DFT results

formula & space group & case & theory & result \\
\hline
hexagonal Hf$_7$Nb & P$\bar{6}$m2, no. 187 & spin-restricted & r²SCAN & average volume per atom 22 Å³/atom \\
La2CoSb4 & P-4m2 & - & r²SCAN & density 6.96 g/cm3; ΔE vs. competing phases 79 meV per atom; cohesive energy 4.10 eV atom⁻¹; DOS(E$_F$) 0.45 per eV per atom \\
double perovskite Ca$_3$ReO$_6$ & - & - & r²SCAN & bulk modulus 129 GPa \\
monoclinic Na$_5$AuO$_3$ & C2/m, no. 12 & - & r²SCAN & total magnetic moment per atom 0.0 μ_B/atom \\
monoclinic Sc$_4$Ni$_2$Hg$_5$ & P2/m, no. 10 & - & r²SCAN & γ (most stable face and termination) 0.58 J/m²; WF of the most easily formed facet in its most stable termination 4.23 eV \\
Aurivillius-phase CaBi$_2$Ta$_2$O$_9$ & Cmc2$_1$, no. 36 & - & r²SCAN & formation energy -2.6 eV atom⁻¹ \\
GaSb & - & - & HSE06+D3 & total magnetic moment per atom 0.0 μ_B/atom \\
tetragonal GdTl & P4/mmm, no. 123 & - & r²SCAN & density 10.95 g/cm3; ΔE vs. competing phases -66 meV per atom; cohesive energy 3.53 eV atom⁻¹; DOS(E$_F$) 0.62 per eV per atom \\
hexagonal Mn$_2$Fe$_3$Ge & P6$_3$/mmc, no. 194 & - & r²SCAN & formation energy 0.0 eV atom⁻¹ \\
cubic Eu$_3$InO & Pm$\bar{3}$m, no. 221 & (100) facet & RPBE & DFT-RPBE adsorption energy E$_{ads}$ of N -0.90 eV \\
rhombohedral YScN$_2$ & R$\bar{3}$m, no. 166 & Sc monovacancy & the study of a defect (r2SCAN, against HSE06's band edges) & mid-gap defect formation energy in the most favourable chemical-potential limit 6.27 eV \\
tetragonal LaSb & P4/mmm, no. 123 & - & r2SCAN+rVV10 & total magnetic moment per atom 0.0 μ_B/atom \\
hexagonal BiGaO$_2$ & P6$_3$/mmc, no. 194 & - & r²SCAN & crystal elongation from the Wulff construction 1.42; flatness of the Wulff polyhedron 1; relative area of the most exposed facet family in the Wulff construction 53 %; Wulff-shape surface energy Σγ_hkl A$_{hkl}$/ΣA_hkl 0.35 J/m²; formation energy of a 5 nm nanoparticle -1.333 eV atom⁻¹; particle sphericity from the Wulff construction 0.93 \\
scheelite-type CaMoO$_4$ & I4$_1$/a, no. 88 & - & r2SCAN+U, scaled to measurement & r2SCAN+U-derived photon energy of Mn(II) emission 2.23 eV \\
alpha-SnSe & Pnma, no. 62 & - & r2SCAN+rVV10 & total magnetic moment per atom 0.0 μ_B/atom \\
tetragonal LiCd$_2$GaS$_4$ & I$\bar{4}$2m, no. 121 & - & r2SCAN+rVV10 & formation energy -1.0 eV atom⁻¹ \\
β-Tl$_2$TeO$_3$ & - & - & G0W0@r2SCAN & calculated smallest vertical QP gap minus fundamental QP gap (G₀W₀ without e–h interaction) 0.00 eV \\
SrCaPb & Pnma & (112) surface & r²SCAN & E$_{surf}$ 0.7 J/m² \\
argyrodite Ag$_7$PS$_6$ & - & - & DD-r2SCANH with spin-orbit coupling & offset of the lowest direct gap above the band gap computed with DD-r²SCANH 0.00 eV \\
orthorhombic Cu$_2$SnTe$_3$ & Imm2, no. 44 & - & r²SCAN & average volume per atom 29 Å³/atom \\
orthorhombic Tl$_3$TaSe$_2$S$_2$ & Fmm2, no. 42 & - & r2SCAN+rVV10 & energy of the next band above the CBM at the same k-point, relative to the CBM 0.18 eV; smallest energy separation to the next band among states near the valence band maximum 0.38 eV; hole effective mass in the lightest direction 0.36 m_0; largest principal effective mass of holes 1.96 m_0; splitting between the spin-up and spin-down valence band maxima 0.00 eV; energy separation to the next band at the valence band maximum 0.43 eV \\
orthorhombic Ag$_2$SiSeS$_2$ & Cmc2$_1$, no. 36 & - & r2SCAN+rVV10 & formation energy -0.4 eV atom⁻¹ \\
orthorhombic ZrFeIr & Imma, no. 74 & - & r²SCAN & density 11.83 g/cm3; ΔE vs. competing phases 22 meV per atom; cohesive energy 6.45 eV atom⁻¹; DOS(E$_F$) 0.54 per eV per atom \\
monoclinic Ba$_4$Pd & P2/m, no. 10 & - & r²SCAN & shear modulus G 5 GPa; Young's modulus of elasticity 12 GPa \\